Within r2SCAN on HSE06 geometries, Ag on Ge's site in rutile GeO2 (P42/mnm) (charge 0, spin 1/2, about D2h symmetry, nucleus: Ge with 6 O at 1.86 to 1.92 Å, 2.92 Å from the atom with the most spin, mean of 2 alike) (remark: the isotropic part lacks core polarization) is found to have an isotropic ⁷³Ge hyperfine coupling a of 2.24 MHz and an axial ⁷³Ge hyperfine coupling b (A∥ = a + 2b) of -0.06 MHz.
An interstitial tungsten atom in zinc-blende SiGe (an ordered alloy, charge +1, spin 1/2, about C3v symmetry, nucleus: Ge with 4 Si at 2.40 to 2.52 Å and 1 W at 2.79 Å, 2.79 Å from the atom with the most spin, mean of 3 alike) was studied in PBEsol on HSE06 geometries (remark: sensitive to the k-mesh; the isotropic part lacks core polarization), where its isotropic ⁷³Ge hyperfine coupling a equals -0.84 MHz and its axial ⁷³Ge hyperfine coupling b (A∥ = a + 2b) equals -2.39 MHz.
A vacancy of Ge next to interstitial F in diamond-cubic Ge (Fd-3m) (at the measured lattice, charge -1, spin 1, about Cs symmetry, nucleus: Ge with 3 Ge at 2.47 to 2.53 Å, 3.36 Å from the atom with the most spin) was studied in r2SCAN on HSE06 geometries (remark: the ground state is unsure; probably depends on the cell's size; the isotropic part lacks core polarization), where its isotropic ⁷³Ge hyperfine coupling a equals -124 MHz and its axial ⁷³Ge hyperfine coupling b (A∥ = a + 2b) equals -2.68 MHz.
A germanium substitutional on silicon paired with an interstitial lithium atom in alpha-quartz silicon dioxide (charge 0, spin 1/2, about C1 symmetry, nucleus: Ge with 4 O at 1.78 to 2.01 Å, part of the defect and with the most spin) was studied in r2SCAN on HSE06 geometries (remark: this charge is never the stable one; the isotropic part lacks core polarization), where its isotropic ⁷³Ge hyperfine coupling a equals -804 MHz and its axial ⁷³Ge hyperfine coupling b (A∥ = a + 2b) equals -12.7 MHz.